Simulation summary

[r2SCAN] Ca4SSe3 (Pmmm, #47) (remark: without LO-TO splitting): highest-frequency Γ mode without LO–TO splitting = 252 cm⁻¹